Compound & System & Functional & Remark & O 1s XPS binding energy shift (initial-state approximation) referenced to the mean of all O sites in the defect-free film [eV] & ΔE_B(O 1s, initial state) with respect to the same site in the defect-free cell [eV] \\
\hline
InGaZnO₄ with an amorphous structure & O atom (bonded to 3 Ga; 3.94 Å from the defect) at an O vacancy (charge +2; the missing O was bonded to 3 In and 1 Ga; nearest metals In at 2.2 Å, Ga at 2.2 Å, In at 2.4 Å, In at 2.9 Å and Zn at 3.5 Å) & r²SCAN & not checked against measurements; a learned potential made the glass; without the cell's charged background, about 0.2 eV higher per unit of positive charge; with the core hole its sign may differ & 0.89 & 0.15 \\